PBE gives Y2TaNbO8 (P-4m2) ((1,1) superlattice) (remark: doubtful: it includes the strain energy of another functional's geometry) a formation energy of -3.15 eV/atom.
PBE predicts that FeCuNi2 (P2/m) has a magnetization M of 0.97 μB/atom.
LDA gives Li2Al3Ag3 (Pmmm) (1 + 1 superlattice) an electronic DOS in a window of about ±0.4 eV centered on the Fermi energy of 0.235 states/eV per atom.
PBE+D3 gives Mg2CdAsP (P-4m2) ((2,2) superlattice) a formation energy of -0.36 eV/atom.
PBEsol predicts that Hf2ZrCBN (Pc) ((2,2) superlattice) has a mean separation ⟨d⟩ between nitrogen and its 6 closest neighbors of 2.307 Å and a mean separation ⟨d⟩ between boron and its 6 closest neighbors of 2.352 Å.
PBEsol predicts that CoRhNi2Cu2 (P3m1) ((2,2) superlattice) has an electronic DOS in a window of about ±0.4 eV centered on the Fermi energy of 1.147 states/eV per atom, a spin polarisation near the Fermi level of -44.63 % and a highest spin magnetic moment among all atomic sites of 1.622 μB.
PET-MAD-S 1.6 (machine-learned potential) gives La2CF (R-3m) a cell volume per atom of 19.8 Å³ per atom.
PBEsol gives LiAlPI (P6_3mc) an electronic DOS in a window of about ±0.4 eV centered on the Fermi energy of 0.236 states/eV per atom.
LDA predicts that an atomically thin sheet of MoTe2 (two monolayers stacked with a 180° twist, tellurium above tellurium) has an E_vac − E_VBM of 5.09 eV.
HSE06@PBE predicts that orthorhombic SiS2 has a calculated bandgap energy of 3.71 eV.
SevenNet-0 (machine-learned potential) predicts that CoCuIn (P3m1) has an elastic tensor component C44 of 39.15 GPa, a maximum zone-centre phonon frequency ω_max of the modelled cell of 268.1 1/cm, a Poisson's ratio (Voigt–Reuss–Hill average) of 0.367, an aggregate compressional wave velocity V_P of 4.671 km/s, a v_t (polycrystal) of 2.139 km/s and a θ_D^el of 291.4 K.
PBE predicts that Sr2Pd4As2SbP (P4mm) ((1,1) superlattice) has a mass density of 7.241 g/cc, a mean distance to the closest neighbouring atom of 2.700 Å, a lattice parameter along the a axis of 4.427 Å, a cell length c of 10.57 Å, a mean separation ⟨d⟩ between antimony and its 5 closest neighbors of 2.696 Å and a mean separation ⟨d⟩ between phosphorus and its 5 closest neighbors of 2.485 Å.